First-principles data

We ran LDA on ordered HgS0.5Se0.5 in P3m1 (remark: doubtful: it includes the strain energy of another functional's geometry) and found that its enthalpy of formation is -0.24 eV per atom.

We ran PET-OMat-S (machine-learned potential) on RbGaAsH in P3m1 and found that its enthalpy of formation is -0.37 eV per atom.

We ran r²SCAN on YWN3 in P21/m and found that its enthalpy of formation is -1.22 eV per atom.

When Li3NbV2Co3Al3 in Imm2 is calculated with r²SCAN, the enthalpy of formation is -0.26 eV per atom.

When ZnPSe3 in R-3 is calculated with PBEsol+D3(BJ), the enthalpy of formation is -0.24 eV per atom.

When Ba2SbBr in R-3m is calculated with r²SCAN, the enthalpy of formation is -1.85 eV per atom.

When Ba2MgSeO6 in Fm-3m is calculated with LDA, the enthalpy of formation is -2.40 eV per atom.

We ran PBEsol on LaNiB2 in Amm2 and found that its enthalpy of formation is -0.23 eV per atom.